ScZrNi2Sn2 [R3m] by r2SCAN -> reflectance (450 nm) 46 %, reflectance (550 nm) 41 %, reflectance (633 nm) 44 %, reflectance (650 nm) 45 %
AgZn₆Al₂ [C2/m] by r2SCAN -> reflectance (450 nm) 70 %, reflectance (550 nm) 70 %, reflectance (633 nm) 69 %, reflectance (650 nm) 68 %
CaAc₂InN [P4/mmm] by r²SCAN+rVV10 -> reflectance (450 nm) 44 %, reflectance (550 nm) 45 %, reflectance (633 nm) 46 %, reflectance (650 nm) 46 %
Ba₄Au₂In [Cmmm] by r2SCAN -> reflectance (450 nm) 37 %, reflectance (550 nm) 40 %, reflectance (633 nm) 52 %, reflectance (650 nm) 55 %
LaNiO3 [I4/mcm] by r²SCAN+U -> reflectance (450 nm) 14 %, reflectance (550 nm) 15 %, reflectance (633 nm) 19 %, reflectance (650 nm) 21 %
W₃MoTe₂Se₄S₂ [P3m1] by r²SCAN+rVV10 -> reflectance (450 nm) 44 %, reflectance (550 nm) 41 %, reflectance (633 nm) 41 %, reflectance (650 nm) 40 %
Ba₂ZnBi₆ [C2/m] by r²SCAN+rVV10 -> reflectance (450 nm) 60 %, reflectance (550 nm) 65 %, reflectance (633 nm) 66 %, reflectance (650 nm) 66 %
NiSbAs [P2/m] by r2SCAN -> reflectance (450 nm) 61 %, reflectance (550 nm) 61 %, reflectance (633 nm) 59 %, reflectance (650 nm) 59 %